Calculated properties

Compound	Space group	Method	E_f [eV atom⁻¹]
C4H14I6N2Pb	P21/c	r²SCAN+rVV10	-0.30
Tl₂SiSe₂S	C2/m	r²SCAN+rVV10	-0.61
C₇H₆O₄	P1̄	r²SCAN+rVV10	-0.51
Cu₂RhF₆	Pnnm	r²SCAN+U	-1.69
La₂RuAg	Fm3̄m	r2SCAN meta-GGA	-0.20
TlGdMo₂O₈	P3̄m1	r2SCAN meta-GGA	-2.39
Sr₄Au	I4/m	r2SCAN meta-GGA	-0.30
(NH₄)₂Cu₃(PO₃F)₄	P2₁/c	r²SCAN+rVV10	-1.66
PdC₁₀N₂H₁₀Cl₂	P1̄	r²SCAN+rVV10	-0.13
RaSrHfSnO₆	F4̄3m	r2SCAN meta-GGA	-3.01
KLi(NH₂)₂	Pnma	r²SCAN+rVV10	-0.54
Bi₂AlSe₂BrCl₄	P1̄	r²SCAN+rVV10	-1.18
L10 PdZn	-	r2SCAN meta-GGA	-0.60
Sr₃EuCl₈	I4/mmm	r²SCAN+rVV10	-2.90
La2CuScTe5	Cmc21	r²SCAN+rVV10	-1.47
ScTiRh₂	P4/mmm	r2SCAN meta-GGA	-0.90
MgIn4Bi	Cmcm	r2SCAN meta-GGA	0.02
Ac₂ClF₅	Immm	r2SCAN meta-GGA	-4.25
Ce5Ru3Al2	R3	r2SCAN meta-GGA	-0.50
Th5Bi3	P63/mcm	r²SCAN+rVV10	-0.52
TiTa5Mn4	P4/mmm	r2SCAN meta-GGA	-0.09
Cs2PuI2Br4	C2/m	r²SCAN+U	-1.75
HfAlGe	Cmcm	r2SCAN meta-GGA	-0.46
Na₂In₂SiS₆	Cc	r2SCAN meta-GGA	-1.03
NaMn₂GaSe₄	Pmn2₁	r²SCAN+rVV10	-0.93
Pu₂RuPt₃Si₄	P4̄m2	r2SCAN meta-GGA	-1.03
Ba₅Ru₃O₁₂	Pnma	r2SCAN meta-GGA	-2.23
Ba₅IrBi₂	Pnma	r²SCAN+rVV10	-0.86
K₂TlVTe₄	I4̄2m	r²SCAN+rVV10	-0.71
Cu2Ta4O11	C2/c	r2SCAN meta-GGA	-2.60
Ba₈AgSn₂	C2/m	r2SCAN meta-GGA	-0.43
KCd2AlF8	P2/m	r2SCAN meta-GGA	-2.99